Calculated properties

At the r²SCAN level, In3O3(PO4) (space group R3m) shows a shear modulus of elasticity of 26.4 GPa, a Young's modulus of 73.8 GPa, a lateral contraction ratio ν of 0.40, a mass density of 5.29 g/cc, a bulk modulus of 110 GPa and a universal anisotropic index of 1.7.
At the r2SCAN+rVV10 level, Ba4As2P (space group I-42d) shows a shear modulus of elasticity of 14.6 GPa, a Young's modulus of 38.6 GPa, a lateral contraction ratio ν of 0.32, a mass density of 5.08 g/cc, a bulk modulus of 35.7 GPa and a universal anisotropic index of 0.74.